Calculated properties

ScSn<sub>2</sub> in Cmcm
functional: r2SCAN meta-GGA
density: 6.62 g/cm³
energy above competing phases: -9 meV/atom
cohesive energy: 3.99 eV/atom
states at Fermi level: 0.42 per eV per atom

Y<sub>3</sub>MnCo<sub>8</sub> in R-3m
functional: r2SCAN meta-GGA
density: 7.38 g/cm³
energy above competing phases: 53 meV/atom
cohesive energy: 4.55 eV/atom
states at Fermi level: 0.83 per eV per atom

Ba<sub>2</sub>GaGeN in P2<sub>1</sub>/m
functional: r2SCAN meta-GGA
density: 5.07 g/cm³
energy above competing phases: 101 meV/atom
cohesive energy: 3.77 eV/atom
states at Fermi level: 0.28 per eV per atom

Sm<sub>5</sub>Zn in C2/m
functional: r2SCAN meta-GGA
density: 7.37 g/cm³
states at Fermi level: 1.13 per eV per atom

Ca<sub>2</sub>V<sub>3</sub>O<sub>8</sub> in C2/m
functional: r2SCAN+U+rVV10
density: 3.87 g/cm³
energy above competing phases: 26 meV/atom

LiNi<sub>6</sub>Si<sub>4</sub> in P-6m2
functional: r2SCAN meta-GGA
density: 6.00 g/cm³
energy above competing phases: 8 meV/atom
cohesive energy: 4.87 eV/atom
states at Fermi level: 0.30 per eV per atom

BaSiN<sub>2</sub> in Cmce
functional: r2SCAN+rVV10
density: 5.33 g/cm³
energy above competing phases: -134 meV/atom
cohesive energy: 5.61 eV/atom

Co<sub>24</sub>Pt<sub>5</sub> in I-43m
functional: r2SCAN meta-GGA
density: 11.76 g/cm³
energy above competing phases: 43 meV/atom
cohesive energy: 4.93 eV/atom
states at Fermi level: 0.87 per eV per atom

polar orthorhombic HfO<sub>2</sub> in Pca2<sub>1</sub>
functional: r2SCAN meta-GGA
density: 10.47 g/cm³
energy above competing phases: 20 meV/atom
cohesive energy: 7.80 eV/atom
lab value: HfO2 (phase not stated): density 10.01 g/cm³, cohesive energy 7.815 eV per atom (heats of formation)

SrCaP2 in P-62m
functional: r2SCAN meta-GGA
density: 3.00 g/cm³
energy above competing phases: -4 meV/atom
cohesive energy: 3.93 eV/atom

ordered LiSn<sub>0.5</sub>Si<sub>0.5</sub>S<sub>2</sub> in I-42m
functional: r2SCAN meta-GGA
density: 3.01 g/cm³
energy above competing phases: 31 meV/atom
cohesive energy: 3.86 eV/atom

LiTaTeO<sub>6</sub> in P-31c
functional: r2SCAN meta-GGA
density: 7.22 g/cm³
energy above competing phases: -15 meV/atom
cohesive energy: 5.27 eV/atom